Calculated properties

Crystal, Space group, System, Method, Result
Sn₃Si₅, No. 35, -2% strain applied along the [100] axis, HSE06 hybrid DFT, calculated band gap 0.20 eV
CdMg₃O₄, No. 221, -1% isotropic strain within the (111) plane, DFT (PBE), calculated lowest direct band-gap energy E_dir 3.013 eV
Pb₃Sn₃C₄Ge₂, No. 156, -, rev-vdW-DF2, cell volume per atom 21.7 Å³/atom
Al2PAs, Cm, +1% uniaxial strain along [100], DFT (PBEsol), strain energy 0.861 meV per atom; applied uniaxial stress (σ > 0 for tension) 1.294 GPa
NaGeI3, R3m, -, mBJ, electron effective mass 0.29 mₑ
HgGeSe₂, No. 31, -, DFT (PBEsol), unit cell dimension a 3.916 Å; unit cell dimension b 4.560 Å; unit-cell parameter c 10.51 Å; mass per unit volume 7.629 g/cm^3; average nearest-neighbor distance 2.484 Å; shortest Se–neighbor distance in the first coordination shell 2.418 Å
CoFe₆, No. 12, -, EAM (force field), G_Hill 77.65 GPa; Young's modulus (Voigt–Reuss–Hill average) 203.0 GPa; polycrystalline Poisson's ratio ν (Hill average) 0.307; polycrystalline P-wave velocity 5.894 km s⁻¹; transverse sound velocity vt of the polycrystalline aggregate 3.109 km s⁻¹; θD from elastic constants 456.7 K
GeSi₄, No. 166, +0.75% strain applied along the [11̄00] axis, GFN1-xTB (tight binding), strain energy 0.464 meV per atom; applied uniaxial stress (σ > 0 for tension) 0.879 GPa